## SrLaAuTe3 in Cmcm
r²SCAN+rVV10 results
bulk elastic modulus: 40 GPa